First-principles data

SiO2 film on the Si(001) substrate, O atom (bonded to 2 Si at 1.64 to 1.66 Å with an angle of 154°; 2.2 Å from the defect's centre; 0.5 Å into the amorphous SiO2 from the interface) at a regular Si-Si bond with added F (charge -1; 0.3 Å into the amorphous SiO2 from the interface) in a stack by HSE06 ΔSCF (remark: atoms' shifts narrowly missed their lab check; one small model of the interface; the passivant doesn't stay bonded at the defect) → core-level O 1s binding-energy shift (relative to the same atom without the defect) -0.50 eV